[G0W0@ωB97X-D3(BJ)//ωB97X-D3(BJ)] gaseous Hf(NMe2)2(NEtMe), name: bis(dimethylamido)(ethylmethylamido)hafnium (remark: not checked against measurements): binding energy of the occupied level numbered 19 from the HOMO, degenerate sets counted once = 23.7 eV, binding energy of the occupied level numbered 20 from the HOMO, degenerate sets counted once = 26.9 eV, binding energy of the occupied level numbered 21 from the HOMO, degenerate sets counted once = 38.9 eV, binding energy of the occupied level numbered 22 from the HOMO, degenerate sets counted once = 39.3 eV